DFT results

InPd₂Pt (space group Pmmn, no. 59) by r2SCAN meta-GGA => atomic volume 16.1 Å3/atom
CuLa₂Zn₃ (space group Pmm2, no. 25) by r2SCAN meta-GGA => number of 5d electrons per lanthanum atom in filled states 2.7, centroid of the occupied La 5d PDOS (EF = 0) -1.96 eV, number of 4f electrons per lanthanum atom in filled states 0.2, centroid of the occupied La 4f PDOS (EF = 0) -1.25 eV, number of 3d electrons per copper atom in filled states 9.7, centroid of the occupied Cu 3d PDOS (EF = 0) -3.11 eV
KCu(SO4)2 (space group C2/m) by r²SCAN shifted to the HSE06 gap => theoretical onset–gap separation (E_onset − E_gap) 0.18 eV, direct absorption edge (α = 10 μm⁻¹) 2.07 eV, ideal solar cell efficiency η (thickness L = 0.5 μm, direct absorption) 21.5 %
Cl₂FrHg (space group I4mm, no. 107) by r²SCAN+rVV10 => formation enthalpy -1.45 eV/atom